orthorhombic ZnGaON (space group Pca2₁, orthorhombic) by r2SCAN (remark: signs depend on the cell's orientation) → optical-phonon contribution to the Pockels tensor element r33 0.50 pm/V, optical-phonon contribution to the Pockels tensor element r13 -0.69 pm/V, optical-phonon contribution to the Pockels tensor element r23 -0.63 pm/V, optical-phonon contribution to the Pockels tensor element r51 -0.36 pm/V, optical-phonon contribution to the Pockels tensor element r42 -0.26 pm/V
hexagonal K₂S₂ (space group P6̄2m, hexagonal) by r²SCAN and r²SCAN+rVV10 (remark: signs depend on the cell's orientation) → optical-phonon contribution to the Pockels tensor element r11 -0.07 pm/V
rhombohedral ZnInPS (space group R3m, rhombohedral) by r2SCAN (remark: signs depend on the cell's orientation) → optical-phonon contribution to the Pockels tensor element r33 0.53 pm/V, optical-phonon contribution to the Pockels tensor element r22 0.21 pm/V, optical-phonon contribution to the Pockels tensor element r51 0.34 pm/V, optical-phonon contribution to the Pockels tensor element r13 0.09 pm/V
monoclinic BeSiAsP (space group Cc, monoclinic) by r2SCAN (remark: signs depend on the cell's orientation) → optical-phonon contribution to the Pockels tensor element r23 0.27 pm/V, optical-phonon contribution to the Pockels tensor element r13 -0.27 pm/V, optical-phonon contribution to the Pockels tensor element r42 0.30 pm/V, optical-phonon contribution to the Pockels tensor element r51 -0.31 pm/V, optical-phonon contribution to the Pockels tensor element r11 0.09 pm/V, optical-phonon contribution to the Pockels tensor element r53 0.09 pm/V
hexagonal Y₃WO₆(BO₃) (space group P6₃, hexagonal) by r2SCAN (remark: signs depend on the cell's orientation) → optical-phonon contribution to the Pockels tensor element r33 1.43 pm/V, optical-phonon contribution to the Pockels tensor element r13 0.24 pm/V, optical-phonon contribution to the Pockels tensor element r41 -0.14 pm/V, optical-phonon contribution to the Pockels tensor element r51 -0.02 pm/V
trigonal S (space group P3₂21, trigonal) by r²SCAN and r²SCAN+rVV10 (remark: signs depend on the cell's orientation) → optical-phonon contribution to the Pockels tensor element r11 -0.18 pm/V, optical-phonon contribution to the Pockels tensor element r41 -0.06 pm/V
orthorhombic Ba₂Lu₂O₅ (space group Ima2, orthorhombic) by r2SCAN (remark: signs depend on the cell's orientation) → optical-phonon contribution to the Pockels tensor element r33 -2.78 pm/V, optical-phonon contribution to the Pockels tensor element r13 2.22 pm/V, optical-phonon contribution to the Pockels tensor element r23 0.95 pm/V, optical-phonon contribution to the Pockels tensor element r51 0.93 pm/V, optical-phonon contribution to the Pockels tensor element r42 0.30 pm/V
defect chalcopyrite CdAl₂Te₄ (space group I4̄, tetragonal) by r²SCAN and r²SCAN+rVV10 (remark: signs depend on the cell's orientation) → optical-phonon contribution to the Pockels tensor element r41 -0.78 pm/V, optical-phonon contribution to the Pockels tensor element r63 -0.20 pm/V, optical-phonon contribution to the Pockels tensor element r51 -0.02 pm/V, optical-phonon contribution to the Pockels tensor element r13 -0.06 pm/V